When tetragonal (P42/nmc) ZrO2 co-doped with Al on 12.5% and Ge on 6.25% of the cation sites, with compensating vacancies on 3.12% of the O sites (stress-free, one quasi-random Zr26Al4Ge2O62 cell) is calculated with LDA (remark: not checked against measurements; the tetragonal cell is distorted, and is tetragonal only on average), the smallest pseudocubic lattice constant is 4.989 Å, the intermediate axis length of the pseudocubic unit cell is 5.000 Å and the length of the longest pseudocubic cell edge is 5.110 Å.